Simulation summary

Compound & Space group & Case & Functional & Remark & Result \\
\hline
reaction Si3H8* → SiH3SiH2* + SiH3* on Si-terminated tetragonal MoSi2(112) precovered with 16.9 Si per nm² & - & 1.24 nm² of surface per periodic cell & r2SCAN+rVV10//rev-vdW-DF2 & not checked against measurements; the surface itself rearranges; the layer rearranges into a lower form than its reference; the layer has a lower arrangement that the search missed & ΔE of reaction with adsorbates at infinite separation -1.62 eV \\
single S-for-Al substitution 4.2 Å under the mixed Al–Ni termination of NiAl(110) & - & - & BEEF-vdW on rescaled rev-vdW-DF2 geometries & the same calculation in rev-vdW-DF2 missed its lab check on pure metals & E$_{sub}$ (S from H$_{2}$S(g) − H$_{2}$(g), Al to Al(s)) 2.57 eV \\
wurtzite-type AlN with gadolinium substituted on 16.7% of the cation sites & - & (0001) film, biaxial strain ε = -2%, one quasi-random cation arrangement in an Al$_{40}$Gd$_{8}$N$_{48}$ cell & LDA & not checked against measurements & stiffened longitudinal acoustic velocity along c 8.54 km s⁻¹ \\
amorphous In-Ga-Zn oxide (In:Ga:Zn = 2:2:1) & - & In atom (bonded to 6 O; to 5 O without the defect; 2.81 Å from the defect) at interstitial H (charge -1; as a hydroxyl; nearest metals In at 2.6 Å, In at 2.6 Å, In at 2.7 Å, Ga at 2.8 Å and In at 2.8 Å) & r²SCAN & not checked against measurements; a learned potential made the glass; it may ionize in a larger cell; metals trap two of the electrons, and in HSE06 such forms are almost never as stable as charge +1; without the cell's charged background, about 0.2 eV higher per unit of positive charge; with the core hole its sign may differ & initial-state In 1s core-level binding energy shift relative to the In average in the defect-free film -0.35 eV; change in the atom's initial-state In 1s binding energy on introducing the defect 0.19 eV \\
O on S's site in free-standing monolayer PdS2 (pentagonal) & - & - & HSE06 & a hybrid suits the metal reservoir poorly; not checked against measurements & formation energy in the neutral charge state with gas-phase O$_{2}$ and α-S as references 0.05 eV \\
abstraction reaction MoOCl$_{3}$ + H → MoOCl$_{2}$ + HCl in the gas phase & - & - & transition-state theory with Eckart tunneling on ωB97M-V//ωB97X-D3(BJ) & not checked against measurements & log₁₀ reaction probability per collision (100 °C, high-pressure limit) -5.4; log₁₀ reaction probability per collision (200 °C, high-pressure limit) -4.8; log₁₀ reaction probability per collision (300 °C, high-pressure limit) -4.3; log₁₀ reaction probability per collision (400 °C, high-pressure limit) -3.9 \\
an O vacancy near the interface of amorphous Al2O3 on amorphous In3GaZn2O8 & - & 6.7 Å into the amorphous In3GaZn2O8 from interface 2, total charge +1, reaction: H in the O vacancy → the vacancy + H on a nearby anion & r2SCAN + transition-state theory with a kT/h prefactor & one path at one site in one model; the products have a lower arrangement; not checked against measurements & log10 of the reverse-reaction rate per second with zero-point vibrational energy correction, 125 °C 10.9; log10 of the reverse-reaction rate per second with zero-point vibrational energy correction, 400 °C 11.9 \\
amorphous InGaZnO_x (In/Ga/Zn molar ratio 2/1/2) & - & In atom (bonded to 5 O at 2.09 to 2.18 Å) (the lower in coupling of 2 such), pristine structure from quench run 3 & LAK on r2SCAN geometries & such values missed their lab check, which had only other elements; a learned potential made the glass & ¹¹⁵In NQCC (C_Q) 170 MHz \\
methyl-terminated amorphous SiO$_{2}$ with residual OH (2.8 Si-CH$_{3}$ and 1.4 OH per nm²), a model of SiOCH & - & reaction [C4H10O3Si]H* + RuO4 → [C4H10O3Si]ORuO2(OH)* at a full inhibitor layer of butyltrihydroxysilane (bound by Si(nBu)(OH)3 → SiC4H11O3* + H*; 2.8 per nm²), cell footprint 1.45 nm² & rev-vdW-DF2//r2SCAN+rVV10 & not checked against measurements; one patch of a glass that a learned potential made; the slab may have a lower form & reaction energy from the separated reactants to the adsorbed products -0.79 eV \\
[MoOF(OH)$_{2}$(H$_{2}$O)$_{2}$] = [MoOF(OH)$_{3}$]⁻ + H$_{2}$O + H⁺ in water & - & - & r2SCAN-D4/SMD//B3LYP-D4 with no outer waters and a literature proton hydration energy & the same calculation in ωB97M-V/SMD missed its lab check; the method's mean absolute error on like measurements is 4.0 log units & ionisation constant pKa at 25 °C 0.7 \\
gaseous AlH(NHMe) & - & name: hydrido(methylamido)aluminium & ωB97M-V//ωB97X-D3(BJ) & - & Al 3p contribution to the orbital occupied by the extra electron at the optimized anion geometry 47 %; Al 3s contribution to the orbital occupied by the extra electron at the optimized anion geometry 34 %; H 1s contribution to the orbital occupied by the extra electron at the optimized anion geometry 12 %; share of the attached electron's orbital in the relaxed anion not accounted for by the isolated atoms' occupied shells 5 %; √⟨r²⟩ of the excess-electron orbital at the anion's equilibrium structure 2.0 Å \\
reaction BCl(NH$_{3}$)(g) + e⁻ → B(NH$_{3}$)⁺(g) + Cl⁻(g) + e⁻ & - & - & ωB97M-V//ωB97X-D3(BJ) & not checked against measurements & thermodynamic threshold energy at 0 K 7.19 eV \\
Cu2O(100) with 5.6 bridging OH per nm² (a model of copper's native oxide) & - & reaction Hf(NMe2)4 → Hf(NMe2)3* + NMe2* (Hf(NMe2)4 = tetrakis(dimethylamido)hafnium) at a full inhibitor layer of bis(dimethylamino)dimethylsilane (bound by SiMe2(NMe2)2 + H* → SiC4H12N* + C2H7N; 1.4 per nm²), less one molecule per cell,, 1.43 nm² cell & optB88-vdW//r2SCAN+rVV10 & not checked against measurements; from a constrained structure, not a true saddle & transition-state energy referenced to the reactants at infinite separation -0.99 eV; ΔE‡ (from the adsorbed state) 0.61 eV \\
reaction Al(C2H5)(MeCp)* → Al(MeCp)* + C2H5* on Al/Sc-terminated Al3Sc(111) & - & - & harmonic transition-state theory on optB88-vdW//rev-vdW-DF2 & the same calculation in rev-vdW-DF2 missed its lab check on barriers & log10(k$_{1}$/s⁻¹), forward step, T = 200 °C 5.2; log10(k$_{1}$/s⁻¹), forward step, T = 300 °C 6.4; log10(k$_{1}$/s⁻¹), forward step, T = 400 °C 7.3; log₁₀(k_−1/s⁻¹), reverse step, per site with θ = 1 for each reacting adsorbate, T = 300 °C 6.4 \\
interstitial O at the metastable form of the coincidence interface of IrAl(110) with O-terminated α-quartz SiO2(0001) & - & Γ = 1/1.27 atoms/nm², 10:6 interface supercell, twisted by 0°, SiO$_{2}$ lattice strained 1.4% and -0.6% & r²SCAN & not checked against measurements; an idealized interface, with no sites tried inside the SiO2; the partner has distorted; the clean interface may be only metastable; the host has moments that may be an artifact & E$_{seg}$ at the most stable site, relative to a bulk IrAl interstitial site (negative = bound) -3.97 eV \\
reaction of F⁻ with the SiGe oxide cluster model Ge(OH)$_{3}$-OSi(OH)$_{3}$ that breaks the Ge–O bond in aqueous solution & - & 3 extra explicit H2O, [etchant] = 1 M, associative pathway & LC-ωPBE-D3(BJ)/SMD//B3LYP-D4 & this method missed its lab check & G(reactant complex) − G(separated reactants) at 25 °C -0.7 kJ/mol; ΔG$_{TS1}$ relative to the sum of the isolated reactants (Ge–F bond making, T = 25 °C) 11.2 kJ/mol; G(adduct intermediate) − G(separated reactants) at 25 °C -2.6 kJ/mol; free energy of the second transition state (Ge–O bond breaking) relative to the isolated reactants at 25 °C 59.4 kJ/mol; ΔG(separated reactants → product complex) at 25 °C 6.3 kJ/mol \\
excess Na atom in non-crystalline Si$_{2}$N$_{2}$O & - & defect charge +1, ensemble average over cells & RPA on r2SCAN's orbitals & not checked against measurements; a learned potential made the glass; the guest binds to a flaw of the glass in some cells; from 1 of 3 cells & E$_{m}$ − E$_{m}$(r2SCAN) for migration 10 Å from the lowest site 0.01 eV \\
gaseous Mo(O)H⁻ & - & anion of: hydridooxomolybdenum & ωB97M-V//ωB97X-D3(BJ) & a ground state's spin is unsure & lowest-energy spin multiplicity 5 \\
hydrolytic cleavage of the silicon–carbon bond in Si(CH$_{2}$SiH$_{3}$)F$_{2}$-CH$_{2}$SiH$_{3}$ (a molecular model for SiC or SiCO) by H$_{3}$O⁺ in aqueous acid & - & with 3 extra water molecules treated explicitly, 1 mol L⁻¹ etchant, direct pathway involving no adduct & r2SCAN-D4/SMD//B3LYP-D4 & this method missed its lab check; the change with temperature is unreliable; probably too high, as the hydronium must stay beside the bond & per-bond log10 TST rate (rate in s⁻¹) for 1 M etchant at T = 80 °C -16.9; per-bond log10 TST rate (rate in s⁻¹) for 1 M etchant at T = 160 °C -12.9 \\
Ir(Me-amd)(CO)$_{2}$/purge/NH$_{3}$/purge/H$_{2}$/purge sequence for thermal ALD of Ir on Ir(111) & - & doses: 10 Pa for 2 s then 100 Pa for 10 s then 100 Pa for 10 s, with 5 s purges, Me-amd: N,N'-dimethylacetamidinate & a mean-field microkinetic model on r2SCAN+rVV10//rev-vdW-DF2 (worse than guessing on published processes) & this model missed its lab check; the model has no sink for the precursor's carbon, so any that stays limits growth; the window has gaps & ALD window lower temperature limit, 50–400 °C scan 150 °C \\
W & Im-3m & (6 5 -1) surface plane, unreconstructed (110) vicinal & r2SCAN+rVV10 on rescaled PBEsol geometries & not checked against measurements & surface energy 4.06 J/m^2 \\
reaction WOCl$_{4}$(OH$_{2}$)(g) + e⁻ → WOCl$_{3}$(OH$_{2}$)(g) + Cl⁻(g) & - & - & B2GP-PLYP-D3(BJ)//ωB97X-D3(BJ) & not checked against measurements & thermodynamic threshold energy at 0 K -0.77 eV \\
bare molybdenum(110) & - & MoOF4 adsorbed on a full inhibitor layer of aniline (bound by aniline → C6H6N* + ½ H2; 2.6 per nm²), cell footprint 1.54 nm² & r2SCAN+rVV10 & the adsorbed precursor is ionized, so this holds only at about one per cell & minimum F(molecule)–H(inhibitor) distance 1.81 Å; vertical position of the precursor's Mo atom relative to the topmost non-hydrogen atom of the unperturbed layer, positive above 2.9 Å; Q$_{Bader}$(adsorbate) -0.89 e \\
perovskite-type SrTiO$_{3}$ & - & epitaxial (111) film, -3% in-plane biaxial strain, C2/m symmetry & r2SCAN+rVV10 & not checked against measurements & O character of the VBM 0.97; Ti-projected weight of the conduction band edge 0.92 \\